Simulation summary

DFT-PBEsol run on hcp Cd [P63/mmc], at 6 GPa finished: lowest optical-branch frequency at the BZ center (negative for an imaginary mode) = 54.04 cm-1